Calculated properties

Crystal; Symmetry; System; Theory; Remark; Result
Ir(111) surface reaction AlH3(N(CH3)3) → AlH3 + N(CH3)3 (all species adsorbed); -; -; harmonic transition-state theory on rev-vdW-DF2; "this method missed its lab check on barriers; it probably has a faster way to split; only an estimate, as no saddle converged"; "log10 of the forward rate constant in s⁻¹ at 200 °C -3.8; log10 of the forward rate constant in s⁻¹ at 300 °C -0.7; log10 of the forward rate constant in s⁻¹ at 400 °C 1.5; log10 of the reactive sticking coefficient at 300 °C 0.0"
bixbyite In2O3; Ia-3; interstitial O next to interstitial O, charge +1, spin 1/2, about C1 symmetry; DD-PBE0 on HSE06 geometries; -; "total net spin on indium atoms 0.00 electrons; total net spin on oxygen atoms 1.00 electrons"
gas-phase dissociative electron attachment e⁻ + SiHMe2Cl → SiMe2Cl + H⁻; -; -; B2GP-PLYP-D3(BJ)//ωB97X-D3(BJ); not checked against measurements; 0 K thermochemical threshold energy 3.37 eV
bare Ru(0001); -; bis(dimethylamino)dimethylsilane adsorbed, 1.01 nm² cell; transition-state theory on r²SCAN+rVV10; -; "Arrhenius activation energy for molecular desorption (250 °C) 2.03 eV; log10 of the frequency factor for molecular desorption in s⁻¹ at 250 °C 20.5; log10 of the molecular desorption rate constant in s⁻¹ at 150 °C -3.6; log10 of the molecular desorption rate constant in s⁻¹ at 250 °C 1.0; log10 of the molecular desorption rate constant in s⁻¹ at 350 °C 4.1; log10 of the molecular desorption rate constant in s⁻¹ at 450 °C 6.4"